Computed values

Formula  Case  Theory  Remark  Se 3d core-level shift relative to the perfect crystal [eV]
cubic ZnSe  nearest-neighbor v_Se–v_Zn pair, charge -2, atom: Se with 3 Zn at 2.38 to 2.39 Å, 2.3 Å from the defect  HSE06 ΔSCF on r²SCAN geometries  such values missed their lab check, which had only other elements  -1.38